crystal	space group	system	theory	remark	result
near-interface V_O–H complex for SiO2 on Si0.75Ge0.25(001) pseudomorphically strained to Si	-	depth in Si0.75Ge0.25 = 0.3 Å, relative to interface 1	TASK	one site in one model; the same calculation in HSE06 missed its lab check	trap energy E_T − E_V for the +1/0 transition, with respect to the Si0.75Ge0.25 valence band 0.38 eV; trap energy E_T − E_V for the 0/-1 transition, with respect to the Si0.75Ge0.25 valence band 0.41 eV
Si2Cl6(a) → SiCl2SiCl3(a) + Cl(a) on Si-terminated CoSi2(111) predosed to a coverage of 5.4 Co atoms/nm²	-	in-plane cell area 1.12 nm²	harmonic transition-state theory on RPBE//rev-vdW-DF2	the saddle is mainly another motion than the bond's breaking; may be too fast, as any rise to the separated fragments isn't counted	log₁₀ of the surface reaction probability per collision from the gas phase at 300 °C -10.7
interstitial H near the interface of SiO2 on GaN(1-100)	-	1.3 Å into the GaN from interface 2, bonded to 1 N at charge +1, bonded to 3 Ga at charge -1	HISS	one site in one model; a metastable level in HSE06; the H stays a proton, with its electrons on the stack's own atoms; the same calculation in HSE06 missed its lab check	trap energy E_T − E_V for the +1/0 transition, with respect to the GaN valence band 3.59 eV
gaseous InH2(PH3)	-	name: dihydrido(phosphine)indium	binary-encounter-Bethe (BEB) theory on G0W0 levels//ωB97X-D3(BJ)	not checked against measurements	total electron ionization cross section at 8 eV 0.344 Å²; total electron ionization cross section at 10 eV 0.863 Å²; total electron ionization cross section at 12 eV 1.76 Å²; total electron ionization cross section at 15 eV 3.18 Å²; total electron ionization cross section at 20 eV 5.69 Å²; total electron ionization cross section at 30 eV 8.73 Å²
the reaction Co(iPr-amd)2* → Co(iPr-amd)* + iPr-amd* on Co/Si-terminated CoSi(100) precovered with 1.9 N(CH3)2 per nm²	-	1.56 nm² cell, iPr-amd: N,N'-diisopropylacetamidinate	harmonic transition-state theory on RPBE//rev-vdW-DF2	the barrier may be far too high, as the path may not begin at the reactant's lowest pose; the surface itself rearranges; the layer rearranges into a higher form than its reference, and a lower one may exist; only an estimate, as no saddle converged; may be too fast, as any rise to the separated fragments isn't counted; may be bound too weakly, as this method favours another spin	log10(reaction probability per collision from the gas) at 300 °C, site blocking by the layer ignored -54.2
the first intermediate in the aqueous cleavage of the Si-H bond of SiH2(CH3)-H (a cluster model of hydrogen-rich SiC or SiCO) by OH⁻	-	3 further explicit waters, etchant at 1 mol/L, associative path; at this point: adduct	B3LYP-D4/C-PCM	-	silicon–hydrogen separation along the bond to the leaving group 1.502 angstrom; new Si–O bond length 1.971 angstrom; ∠(new bond, bond to LG) 87 deg
gas-phase protolysis Pt(CH3)3Cp + HCl → Pt(CH3)3Cl + CpH	-	-	ωB97M-V//ωB97X-D3(BJ)	this method missed its lab check on transition metals' reaction enthalpies	enthalpy of reaction at 298 K 47.8 kJ/mol; Gibbs free energy of reaction at 100 °C and 1 bar 33.2 kJ/mol; Gibbs free energy of reaction at 200 °C and 1 bar 29.5 kJ/mol; Gibbs free energy of reaction at 300 °C and 1 bar 26.1 kJ/mol; Gibbs free energy of reaction at 400 °C and 1 bar 22.8 kJ/mol
Si/Ti-terminated Ti5Si3(0001) with F in a subsurface interstitial position	-	weakest-bound of 5 F_ads per cell (10.4 nm⁻²) taken to its lowest-energy site with depth between 2.15 and 4.3 Å, the rest remaining F_ads	RPBE on rescaled rev-vdW-DF2 geometries	the same calculation in rev-vdW-DF2 missed its lab check on pure metals; reference state: metastable, as a structure with one of the layer's atoms under the surface lies lower	E_rel with respect to F_ads -0.58 eV
amorphous Si2N2O with 1.7 NH2, 3.4 OH and 3.4 NH per nm²	-	reaction NH2* + H2S → SH* + NH3 (surface group's replacement), 1.18 nm² cell	r²SCAN+rVV10	one patch of a glass that a learned potential made	ZPE correction to the activation energy relative to the adsorbed state 0.11 eV; vibrational zero-point contribution to the saddle-point energy relative to the reactants at infinite separation 0.17 eV; ΔZPE of adsorption prior to reaction 0.06 eV
w-aluminum nitride	-	(Hf_Al–C_N) defect complex, lowest-energy configuration for each charge state	DD-r²SCAN	not checked against measurements	(0/-) defect level above the top of the valence band 6.12 eV; pressure coefficient of ε(0/-1) − E_V 15 meV/GPa; pressure derivative of the (0/-1) level depth below the conduction-band minimum 29 meV/GPa
reaction Cu(hfac)(cod)(g) + 2 Al(CH3)3(g) → CuAl2(s) + cod(g) + CHCCHCCF2(g) + 2 HCHO(g) + 4 CH3F(g) + 1/2 H2(g)	-	cod: 1,5-cyclooctadiene, hfac: hexafluoroacetylacetonate	rev-vdW-DF2	this method missed its lab check, putting depositions too far uphill	electronic energy of reaction 6.04 eV; free energy change of the reaction at 200 °C, 1 bar of each gas 2.02 eV; free energy change of the reaction at 300 °C, 1 bar of each gas 1.24 eV; free energy change of the reaction at 400 °C, 1 bar of each gas 0.48 eV
diamond-cubic germanium	Fd-3m, No. 227	Cd_Ge defect, lowest-energy configuration for each charge state	hybrid DFT (HSE06)	a charge isn't stable at this strain	formation energy relative to the unstrained crystal at +2% biaxial strain in the (001) plane, most stable orientation, defect charge 0 -209 meV; formation enthalpy change of the defect in charge state 0 with uniaxial loading along [110] to -1% strain, preferred orientation 2 meV
antimony tritelluride	-	PKA on the Sb sublattice, tetradymite structure, recoiling atom with 6 Te bonds, 140-atom supercell, 0 K, at the r2SCAN+rVV10 lattice, PKA moving along [-0.49 -0.51 1 -0.26], 24° from the nearest bond, trajectory line 1.3 Å from the Te atom 2.9 Å ahead, single trajectory, PKA energy 13.1 eV	r²SCAN molecular dynamics	-	PE at 78.09 fs, referenced to the perfect lattice 7.05 eV; PE at 113.96 fs, referenced to the perfect lattice 7.17 eV; PE at 172.74 fs, referenced to the perfect lattice 7.88 eV; PE at 261.74 fs, referenced to the perfect lattice 8.90 eV; PE at 389.24 fs, referenced to the perfect lattice 8.16 eV; PE at 576.74 fs, referenced to the perfect lattice 6.77 eV
Si-N bond breaking by H2O (aqueous, Si3N4 cluster model SiF3-NHSiH3)	-	in neat water with 6 additional explicit waters, associative route	PBE0-D3(BJ)/SMD//B3LYP-D4	this method missed its lab check; in ωB97M-V/SMD it lies below a neighboring minimum, so is no barrier from that side; the vibrations don't confirm a saddle	relative Gibbs energy of TS1 (Si-O bond forming and H transfer, 25 °C, separated reactants taken as zero) 25.6 kJ/mol
clean Al(111) surface after addition of 21.8 O/nm²	-	recoil ejection of AlO from the surface, outward normal recoil on the AlO moiety as a whole, bridging ligands shared with neighbours included, surface coordination 4 Al-Al/3 Al-O/2 O-Al, Al 0.66 Å down from the highest atom, 0.83 nm² surface cell, 0 K, 15.28 eV, one trajectory	r²SCAN molecular dynamics	-	AlO center-of-mass kinetic energy along the surface normal at 6.63 fs 13.62 eV; AlO center-of-mass kinetic energy along the surface normal at 13.69 fs 11.33 eV; AlO center-of-mass kinetic energy along the surface normal at 20.09 fs 9.21 eV; AlO center-of-mass kinetic energy along the surface normal at 28.7 fs 6.67 eV; AlO center-of-mass kinetic energy along the surface normal at 39.49 fs 4.44 eV; AlO center-of-mass kinetic energy along the surface normal at 50.92 fs 3.14 eV
reaction Ru(Me-amd)2(CO)2* → Ru(CH3NC(CH3)NCH2)(Me-amd)(CO)2* + H* on Ru(10-15) precovered with 5.9 CH3 per nm²	-	1.69 nm² cell, Me-amd: N,N'-dimethylacetamidinate	harmonic transition-state theory on rev-vdW-DF2	this method missed its lab check on clean surfaces' barriers; the layer rearranges into a higher form than its reference, and a lower one may exist; the search may have missed a lower arrangement of the layer; may be too fast, as any rise to the separated fragments isn't counted	log10(k_1/s⁻¹), forward step, T = 200 °C 3.3; log10(k_1/s⁻¹), forward step, T = 300 °C 5.1; log10(k_1/s⁻¹), forward step, T = 400 °C 6.4; log10(reaction probability per collision from the gas) at 300 °C, site blocking by the layer ignored -4.9
zircon-type ZrSiO4	-	Hf_Si defect, μ_i = μ_i(pure element) for every species	r²SCAN with HSE06 band edges	not converged with the cell's size; not checked against measurements	E_form (E_F at midgap) 0.78 eV; most stable charge state with the Fermi level at midgap 0.00 e
SiH3CH3(ads) → CH3(ads) + SiH3(ads) on NbSi2(10-12) (Si termination, I precoverage 5.2 nm⁻²)	-	in-plane cell area 1.53 nm²	harmonic transition-state theory on rev-vdW-DF2	this method missed its lab check on clean surfaces' barriers; the surface itself rearranges; the layer rearranges into a higher form than its reference, and a lower one may exist; a lower path, on which other bonds change too, may exist	log10(reaction probability per collision from the gas) at 300 °C, site blocking by the layer ignored -17.3
polar Pca2₁ phase of ZrO2 with 3.12 cat.% Mg and 3.12 cat.% Mo	-	stress-free, one Zr30MgMoO64 SQS, homogeneous ferroelectric reversal, oxygen shifting across the cation planes via the Pbcm phase	r²SCAN+rVV10	not checked against measurements	energy barrier for polarization reversal 125.1 meV per formula unit; energy of the polarization-reversed state with respect to the starting state, for a fixed dopant arrangement -1.5 meV per formula unit; P_s = ΔP/2 along the c axis 68.1 μC/cm2
β-Ga2O3	C2/m	As on Ga's site, charge +1, spin 1/2, on the Ga site with 4 O at a mean 1.84 Å, about Cs symmetry, nucleus: As with 4 O at 1.77 to 1.92 Å, part of the defect and with the most spin	PBEsol on HSE06 geometries	this charge is never the stable one	eQV_zz/h at the ⁷⁵As nucleus -27.5 MHz; integrated spin magnetization in the atom's Voronoi volume 0.286 electrons
magnesia	Fm-3m, No. 225	(Ti_Mg–Sc_Mg) defect complex, charge +1, spin 1, about C2v symmetry, nucleus: Ti with 6 O at 2.13 to 2.16 Å, part of the defect and with the most spin	r²SCAN on HSE06 geometries	-	integrated spin magnetization in the atom's Voronoi volume 1.498 electrons
a-In–Ga–Zn–O with cation ratio In:Ga:Zn = 2:1:3	-	O atom (bonded to 2 In, 1 Ga and 1 Zn; 2.35 Å from the defect) at interstitial H (charge -1; as a hydroxyl; nearest metals In at 2.5 Å, In at 2.5 Å, Zn at 2.9 Å, In at 2.9 Å and Zn at 3.0 Å)	DFT (r2SCAN)	not checked against measurements; a learned potential made the glass; metals trap two of the electrons, and in HSE06 such forms are almost never as stable as charge +1; includes a lasting rearrangement of the glass; without the cell's charged background, about 0.2 eV higher per unit of positive charge; with the core hole its sign may differ	initial-state O 1s core-level shift (CLS) from the mean O binding energy in the defect-free film 0.32 eV; initial-state oxygen 1s core-electron binding energy minus that of the same atom without the defect 0.08 eV
aqueous conversion of [Ce(C5H7O2)(H2O)6]³⁺ (square antiprismatic, singlet, ligand bound by 2 carbonyl O) to [Ce(C5H7O2)(H2O)8]³⁺ (bicapped square antiprismatic, singlet, ligand bound by 2 carbonyl O)	-	balanced by liquid water; ligand, in any protonation state: acetylacetonate	ωB97M-V/SMD//B3LYP-D4 with no outer waters	not checked against measurements	standard Gibbs free energy change at 25 °C 31.9 kJ/mol
bare Ta(110)	-	surface Ta atom (bonded to 10 Ta, and to 2 C and Mo of the adsorbate; 0.1 Å above the adsorbate-free surface's top heavy atom) beside the adsorbed product of the step Mo(CO)6 → Mo(CO)5* + CO*, coverage 0.81 per nm²	r²SCAN ΔSCF on r²SCAN+rVV10 geometries	its lab check passed, but had no case like this; the product may have lower forms	E_B(Ta 4f7/2) (E_F = 0, calibrated to one experimental line) 22.34 eV; Ta 4f7/2 chemical shift referenced to the substrate's own Ta 4f7/2 line 0.77 eV; initial-state component of the Ta 4f7/2 binding energy shift with respect to the substrate line 0.71 eV; Ta 4f7/2 XPS shift due to final-state effects, measured from the substrate's own peak 0.06 eV